First-principles data

Br2 adsorbed on bare Si(100), with buckled dimers (p(2×2)), coverage 0.85 per nm², reacted: split into 2 × Br (on Si), 1 Br-Br bond opened
functional: rev-vdW-DF2//r2SCAN+rVV10
remark: the same calculation in r2SCAN+rVV10 missed its lab check
reactive adsorption energy from the gas (negative if exothermic): -4.51 eV